DFT results

[MACE-MPA-0 (machine-learned potential)] Hg2STe (R3m), P substituting for S, 1 in 7: substitution energy E_sub = 0.6 eV
[r2SCAN meta-GGA] Nb2W5 (001) (C2/m, monoclinic), 15.7 Å film (remark: doubtful: it includes the strain energy of another functional's geometry): γ_surf = 3.5 J/m2
[DFT (PBEsol)] MgZnO2 (110) (P4/mmm, tetragonal), 6.4 Å film: γ_surf = 0.9 J/m2
[SevenNet-l3i5 (machine-learned potential)] BiSbSeTe2, neutral Te vacancy defect (VTe) (site 4 of 4) in a sheet, 20-atom cell, from the pure elements: formation enthalpy = 0.9 eV
[DFT (PBE)] Mg3Tm (Pm-3m, cubic): density of states within about 0.2 eV of the Fermi energy = 3.592 states/eV per atom, average Fermi velocity = 1.225 10⁵ m/s, electron spin polarization in an energy window around E_F = -79.13 %, highest spin moment of any atom = 1.268 μB
[RPBE] SiSn (F-43m, cubic): calculated minimum vertical band gap = 0.524 eV
[PBE+D3] LaSbO4 (Pbcn), (010) surface, 12.9 Å film: calculated minimum vertical band gap = 2.261 eV
[vdW-DF-cx] antifluorite lithium sulphide (Fm-3m, cubic), Cl on the S site (ClS), 12.5% Cl (remark: doubtful): total magnetic moment per cell = 0.393 μB, highest spin moment of any atom = 0.018 μB
[DFT (PBE)] Na3LiBr2Cl2 (Cmm2, orthorhombic): B_0 = 17 GPa
[DFT-LDA] copper chromium disulfide (R3m, rhombohedral), neutral Cr vacancy defect (VCr), under +3% of biaxial strain in the (0001) plane, 28-atom cell (remark: doubtful: the moment doesn't fit the electron count, so bands are partly filled on this k-mesh): total magnetic moment per cell = 15.15 μB, highest spin moment of any atom = 2.578 μB
[DFT (PBE)] SnSi4C5 (Cm, monoclinic): average volume per atom = 12 Å3/atom
[DFT (PBEsol)] Ag3In, thin film exposing the (10-10) face, about 8 Å thick, with Au for the outermost In: E_vac − E_F = 4.7 eV
[PBE+D3(BJ)] TaSnSe4 (P2/m, monoclinic), ultrathin sheet, 2 layers: cleavage energy E_cl = 0.5 J/m2
[r2SCAN+D3(BJ)] 24H-cadmium(II) iodide, ultrathin sheet, 4 layers: ionisation energy = 6.6 eV
[DFT (PBEsol)] FeNi2Zn (110) (Pmmm, orthorhombic), 8.1 Å film: density of states within about 0.2 eV of the Fermi energy = 0.729 states/eV per atom, electron spin polarization in an energy window around E_F = -50.50 %, highest spin moment of any atom = 2.833 μB
[DFT (PBE)] Cd3HgS2Se2 (Cm, monoclinic): frequency of the lowest Γ-point optical mode (negative values denote imaginary frequencies) = 25.51 cm^-1